First-principles data

Calculations on a (010)-oriented surface of tantalum vanadium oxide (TaVO5) [P2_1/m, #11] (thickness t = 5.6 Å) with HSEsol yield a calculated min. direct gap of 3.736 eV. Calculations on ordered Mg0.25Cd0.25Zn0.5O [Pm, #6] with GGA-PBE (remark: doubtful) yield a static dielectric constant ε0 of 10.3.